{"formula": "amorphous 71.7Al2O3–17B2O3–11.3SiO2 (mol%)", "xc": "r2SCAN with HSE06's shift", "remark": "a learned potential made the glass", "computed E_Tauc [eV]": 6.09, "n at 633 nm": 1.650}